Simulation summary

Nb5Mo in P4/mmm
functional: DFT (r2SCAN)
volume: 18 Å³/atom

RbI2 in I4/mmm
functional: MACE-MPA-0 (machine-learned potential)
volume: 57 Å³/atom

Ba4Pt4Ga6SnPb in P1
functional: DFT (r2SCAN)
volume: 25 Å³/atom

Sc3Ga4Ge2 in P-62m
functional: DFT (r2SCAN)
volume: 18 Å³/atom